Calculated properties

[rev-vdW-DF2] CCO adsorbed on Rh(211) with an O precoverage of 5.6 nm⁻², 1.07 nm² surface supercell (remark: the search may have missed a lower arrangement of the layer): d_min(C–Rh), adsorbate C to surface Rh = 2.06 Å, carbon–carbon bond length in the adsorbate = 1.47 Å, intra-adsorbate C–O bond length = 1.19 Å